Computed values

Al2O3 (amorphous) on MoS2 (monolayer), mean line of the regular Al atoms inside the amorphous Al2O3 in a stack by PBEsol on HSE06+D3(BJ) geometries (remark: one small model of the interface; the frozen core made Al's shifts 12% off in test molecules) => standard deviation of the initial-state Al 2p core-level shift across atoms 0.37 eV